First-principles data

r2SCAN ΔSCF on r2SCAN+rVV10 geometries predicts that a surface O atom (bonded to H and 3 Hf; donating an H bond to O; 1.4 Å below the adsorbate-free surface's top heavy atom) beside reacted hexafluoroacetylacetone (enol) (split into C5HF6O2 (on Hf) and H (on O)) on hydroxylated m-HfO2(-111) surface with terminal OH, bridging OH and H2O coverages of 2.3, 2.3 and 2.3 nm⁻² (θ = 0.76 nm⁻²) (remark: its lab check passed, but had no case like this; other products may be lower) has an O 1s binding energy (referenced to the vacuum level of the adsorbate-free surface, calibrated to one measured line) of 536.36 eV, an O 1s core-level shift with respect to the substrate line of 1.62 eV, an initial-state contribution to the substrate-referenced oxygen 1s binding-energy shift of 0.96 eV and a core-hole screening contribution to the O 1s BE shift relative to the substrate signal of 0.66 eV.